Simulation summary

Q: What does r²SCAN+U give for MgFeF4 (P-1)?
A: The stiffness coefficient c44 is 30.0 GPa, the stiffness coefficient c55 is 50.1 GPa, the stiffness coefficient c66 is 36.5 GPa, the stiffness coefficient c14 is -7.3 GPa, the stiffness coefficient c15 is -6.1 GPa and the stiffness coefficient c16 is -7.6 GPa.

Q: What does r²SCAN give for Y3Pt (Pnma)?
A: The avg. Bader vol. (Y) is 23.8 Å3 and the avg. Bader vol. (Pt) is 40.8 Å3.

Task: estimate the r²SCAN+rVV10 result for La2SnSe (Cmcm).
Answer: formation energy from the elements -1.58 eV per atom

Task: estimate the r²SCAN result for CaPd2Bi (Fm-3m).
Answer: plasma frequency 5.24 eV, rms electron group velocity at E_F 7.22 ×10⁵ m/s and interconnect figure of merit ρλ 13.5 ×10⁻¹⁶ Ω m²

Task: estimate the r²SCAN result for Ca2MgIr3 (P63/mmc).
Answer: cohesive energy E_c including the spin-orbit interaction 4.64 eV per atom

Task: estimate the r²SCAN result for EuPdSi3 (I4mm).
Answer: electron occupation of the 3p subshell per silicon atom 2.7 and Si 3p-band center vs. E_F (occupied states) -3.93 eV

Q: What does r²SCAN give for Cs2AgPu3O12 (R-3m)?
A: The total magnetic moment per atom is 0.06 μ_B/atom.

Q: What does r²SCAN give for TaNbSi2As2 (P4mm)?
A: The optical reflectivity R at 450 nm is 53 %, the optical reflectivity R at 550 nm is 48 %, the optical reflectivity R at 633 nm is 48 % and the optical reflectivity R at 650 nm is 47 %.